Computed values

formula	space group	system	method	remark	result
CrPd3Co2O6	C2/m	(010) surface, 12.8 Å film	DFT-PBEsol	-	work function 4.61 eV
NiLaBN	P4/nmm	(100) face, film 3.7 angstroms in thickness	DFT-PBE	doubtful: it includes the strain energy of another functional's geometry	surface energy 1.43 J/m2
VWS4	C2/m	two-dimensional (2D) nanosheet, thickness of 3 layers	optB88-vdW	-	density of states within about 0.2 eV of the Fermi level 0.504 states/eV per atom
HfPt2Se2S3Te	Cm	-	optB88-vdW	doubtful	density of states within about 0.4 eV of the Fermi level 0.183 states/eV per atom